* clean W(110) surface after uptake of 7.1 F atoms/nm², 0.85 nm² cell: r2SCAN+rVV10 (remark: from a provisional projection) ICOHP_avg,before of retained W–W back bonds for surface W that ends up bonded to 1 added F -2.60 eV, mean ICOHP of the intact W–W back bonds after modification, for surface W bonded to 1 added F -2.50 eV